{"formula": "BaSr2TeO6", "sg": "R-3", "xc": "r2SCAN", "CBM effective mass [m0]": 0.47}
{"formula": "Ac2O2(SO4)", "sg": "C2/c, no. 15", "xc": "r2SCAN", "CBM effective mass [m0]": 0.47}
{"formula": "NbCoSn half-Heusler", "xc": "r2SCAN", "CBM effective mass [m0]": 1.40}
{"formula": "K2Li2PdO4", "sg": "C2/m, no. 12", "xc": "r2SCAN", "CBM effective mass [m0]": 4.00}